Formula; Space group; System; Method; Remark; Result
Ge2Pd6Sb; P31m, #157; lead at the antimony position (Pb_Sb), 1 in 6; BEEF-vdW; -; density of states within about 0.4 eV of the Fermi energy 0.222 states/eV per atom
C2Cr4GeLa2Si3; I4mm, #107; -; HSE06; doubtful: it includes the strain energy of another functional's geometry; enthalpy of formation -0.3 eV/atom
Al2AsGaSb2; I-4m2, #119; (100) face, 10.6 Å film; HSE06; -; valence band maximum below the vacuum level 5.1 eV
C3O2Zr6; C2/m, #12; neutral vacancy on the zirconium sublattice (V_Zr) (site 2 of 2), 33-atom cell, from the pure elements; LDA; doubtful: it includes the strain energy of another functional's geometry; formation energy E_f 4.7 eV
B1 SeY; -; (001) face, 11.4 Å film; PET-OMAD-S (machine-learned potential); -; surface energy γ 0.5 J m⁻²
Al2GaIn3Sb6; P2, #3; zinc at the aluminum position (Zn_Al), 1 in 4; r2SCAN; -; "lattice constant a 6.313 angstrom; cell length b 6.371 angstrom; lattice parameter c 10.02 angstrom; mean dopant-site bond length (CN = 4) 2.650 angstrom; relative change in mean atomic volume -0.560 %"
AlAs3Ga3In2Sb3; P1, #1; -; TASK; -; "hole eff. mass (directional harmonic avg.) 0.115 mₑ; optical transition energy (median) 4.342 eV"
V5Mn6Ge; Cmmm; (010) surface, 12.0 Å film; PBEsol; doubtful; work function 5.1 eV
AlBi3Cd3Ga2Te3; Cm, #8; -; PBEsol; -; incompressibility 41 GPa
Ag6SnSr2; P-3m1, #164; (10-10) face, 10.3 Å film; HSE06; -; work function 2.8 eV
Ag3Al4AuS2Te6; P1, #1; -; vdW-DF-cx; -; hole eff. mass (directional harmonic avg.) 0.263 mₑ
Sc3AlN2; P63/mmc; O substituting for N, 1 in 16; SevenNet-l3i5 (machine-learned potential); -; substitution energy -2.2 eV
Ge2LaNi; Pnma, #62; -; r2SCAN; -; enthalpy of formation -0.8 eV/atom
Mo3S7TeTi; P3m1, #156; neutral molybdenum antisite on the sulfur site (Mo_S) (site 6 of 7), 36-atom cell; LDA; -; density of states within about 0.4 eV of the Fermi energy 0.447 states/eV per atom
Fe3Ga2Nb; P-3m1, #164; -; MACE-MPA-0 (machine-learned potential); -; "C44 44.80 GPa; Poisson's ratio (Voigt–Reuss–Hill average) 0.335; longitudinal sound velocity vl (polycrystalline) 5.504 km s⁻¹; transverse elastic wave velocity in the polycrystal 2.742 km s⁻¹; Debye temperature derived from elastic moduli 388.9 K"
CrGe5Ni12; P-62m, #189; middle pair; r²SCAN+rVV10; -; "density of states within about 0.4 eV of the Fermi energy 0.632 states/eV per atom; spin polarization near the Fermi level 6.13 %; total magnetization of the cell 8.577 Bohr magnetons; largest single-site spin moment (m_max) 2.882 Bohr magnetons; pair interaction energy (negative = attractive) -0.141 eV"
1T-TaS2; P-3m1; -; LDA; -; density of states within about 0.4 eV of the Fermi energy 0.438 states/eV per atom
thorium brannerite (O6ThTi2); -; -; r2SCAN; -; "average electronic part of the relative permittivity 5.052; polarization-averaged long-wavelength refractive index 2.248"
Ac2O3; P-3m1, #164; neutral oxygen self-interstitial (O_i), 30-atom cell, Ac-rich; r²SCAN+D3(BJ); doubtful: it includes the strain energy of another functional's geometry; formation energy E_f 6.2 eV
CHf2Ni; Cmcm, #63; (001) face, 5.1 Å film; MACE-MPA-0 (machine-learned potential); -; surface energy γ 2.3 J m⁻²
MnPt2Ta; I4/mmm, #139; -; LDA; -; net magnetization 0.6 μ_B/atom
Ru5Ta2V; Pbam, #55; (100) face, 5.3 Å film; BEEF-vdW; -; work function 4.4 eV
InAlBSb3; Cm; (010) surface, 6.2 Å film; r2SCAN; -; theoretical band gap 0.3 eV
BaO2Y2; I4/mmm, #139; -; OFR2; -; theoretical band gap 0.0 eV